Simulation summary

Ba$_3$Pd$_4$Zn$_2$ (C2/m, No. 12) was studied in r2SCAN, where its small-sphere absorption in water over the 400–700 nm range equals 23 μm²/μm³ and its small-sphere absorption in water over the 700–1350 nm range equals 8.4 μm²/μm³.
Within r2SCAN+rVV10, Y$_3$Sb$_2$S (P$\bar{3}$m1, No. 164) is found to have a bulk modulus K of 74 GPa.
Within r2SCAN, LaNi$_2$Ga (R$\bar{3}$m, No. 166) is found to have an EFG V$_{zz}$ (La) of -10.7 ×10²¹ V/m², an EFG asymmetry (La) of 0.00, a La quadrupolar coupling constant C$_Q$ (absolute value) of 53.5 MHz, a highest nuclear quadrupole resonance frequency of lanthanum of 11.5 MHz, an EFG V$_{zz}$ (Ni) of 5.62 ×10²¹ V/m² and an EFG asymmetry (Ni) of 0.00.
K$_4$SrPu$_3$O$_{12}$ (Im$\bar{3}$m, No. 229) was studied in r2SCAN, where its average electron effective mass equals 3.30 mₑ.
Within r2SCAN, ZnCrPa2O8 (C2/m) is found to have a conduction-band effective mass along a of 4.7 mₑ and an electron effective mass along the b axis of 22 mₑ.
Ba$_2$Ir$_4$In$_{13}$ (Cmc2$_1$, No. 36) was studied in r2SCAN, where its average interband ε₂ between 800 and 2500 nm equals 32.
Within r2SCAN+rVV10, Na$_3$Tl$_3$GeI$_8$ (R$\bar{3}$m, No. 166) is found to have a hull distance of 37 meV atom⁻¹, an atomisation energy per atom of 2.65 eV per atom, a ρ of 5.06 g/cm3 and a DFT+SOC formation energy of -0.867 eV per atom.
La2PdSi3 (P6/mmm) was studied in r2SCAN (remark: metallic, and in good metals electrons carry most of the heat), where its bulk/shear modulus ratio equals 1.55, its speed of longitudinal sound waves equals 5.50 km/s, its shear sound velocity equals 3.24 km/s, its mean sound velocity v$_m$ equals 3.59 km/s, its Debye temperature θ$_D$ equals 381 K and its minimal lattice thermal conductivity (k$_{min}$) equals 0.85 W/(m K).